DFT results

hexagonal ordered YTe0.5Se0.5 (No. 194) was studied in r2SCAN+rVV10, where its volume per atom equals 26.1 Å3/atom.
orthorhombic Al5Sc16N12 (No. 51) was studied in r2SCAN, where its heat of formation equals -1.69 eV/atom.
Within r2SCAN+rVV10, orthorhombic Ta2NdO6F (No. 74) (remark: 4f moments left out) is found to have a magnetic moment per atom of 0.00 μB/atom.
BaIrSi (P4/nmm) was studied in PBEsol, where its shear modulus equals 23 GPa and its Young's modulus E equals 56 GPa.
Ag_Cd in orthorhombic BeCdMg2S4 (No. 31) was studied in r2SCAN+rVV10, against HSE06's band edges, where its energy of the defect's acceptor level (E_VBM = 0) equals 1.44 eV, its depth of the deepest CTL from the closest band edge equals 1.44 eV, its acceptor-related emission peak energy equals 2.15 eV and its classical capture barrier equals 3.19 eV.
orthorhombic GaRu2Er3Ge2 (No. 63) was studied in r2SCAN, where its shear modulus equals 55 GPa and its Young's modulus E equals 142 GPa.
monoclinic InTeS (No. 14) was studied in r2SCAN+rVV10, where its shear modulus equals 16 GPa and its Young's modulus E equals 41 GPa.
Within HSE06 (on a learned potential's structures, which DFT didn't relax again where its forces were small, with any size correction from that potential's own relaxations, and in HSE06's lattice), LiNbO3-type PbZnO3 (R3c) (ion: O, by: vacancy, directions: 3) (remark: here with no correction for the supercell's size) is found to have an activation energy for oxygen migration in all three dimensions by the vacancy mechanism, calculated with HSE06 of 0.73 eV.
Within r2SCAN, Sm2Ni2In (Cmmm) is found to have a heat of formation of -0.51 eV/atom.
Within r2SCAN, monoclinic ScAgBaSeS2 (No. 11) is found to have a shear modulus of 28 GPa and a Young's modulus E of 73 GPa.
Within r2SCAN, orthorhombic Sc2BaSe4 (No. 63) is found to have a shear modulus of 32 GPa and a Young's modulus E of 82 GPa.
Within r2SCAN+rVV10, the (001) face of orthorhombic BaB2Se6 (No. 64) is found to have a semi-local DFT electron affinity (EA) of 3.74 eV and an E_vac − E_VBM (semilocal DFT) of 5.70 eV.
In experiments on SiO2 (P42/mnm), the bulk modulus is 316 GPa (stishovite). Within r2SCAN, stishovite (silicon dioxide) (No. 136) is found to have a B_0 of 310 GPa.
Within r2SCAN with the RPA's correction, v_O (q = 0) in rhombohedral V3NiO6 (No. 146) is found to have a V_O formation energy (RPA-corrected) of 5.09 eV.
PbV2O6 (C2/m) was studied in r2SCAN, where its volume per atom equals 14.4 Å3/atom.
monoclinic MgYF5 (No. 15) was studied in PBEsol, where its B_0 equals 88 GPa.
Within r2SCAN, Co2Ni (P-3m1) is found to have a magnetic moment per atom of 1.44 μB/atom.
Within r2SCAN, Mg3Co2Ga7 (C2/c) is found to have a shear modulus of 48 GPa and a Young's modulus E of 121 GPa.
Within r2SCAN, trigonal V2ZrO4 (No. 152) is found to have a shear modulus of 83 GPa and a Young's modulus E of 216 GPa.
Within r2SCAN+rVV10, Bi4Mg3Te9 (C2/m) is found to have a B_0 of 38 GPa.
tetragonal SnMg22Te24 (No. 111) was studied in r2SCAN+rVV10, where its shear modulus equals 13 GPa and its Young's modulus E equals 35 GPa.
Within r2SCAN, BaSiSe3 (Pnma) is found to have a heat of formation of -1.31 eV/atom.
Fe2Au (I41/amd) was studied in r2SCAN, where its calculated density equals 12.12 g cm⁻³, its energy relative to competing phases equals 89 meV/atom, its cohesive energy E_c equals 4.16 eV/atom and its D(E_F) equals 0.55 per eV per atom.
Within r2SCAN, ScMn2B4 (Immm) is found to have a maximum on-site magnetic moment of 2.55 Bohr magnetons, a volume magnetization μ_0M of 0.00 T, a magnitude of the spin polarization at the Fermi level of 0.00 % and an energetic preference for ferromagnetism over the lowest-lying alternative ordering of -14 meV per magnetic atom.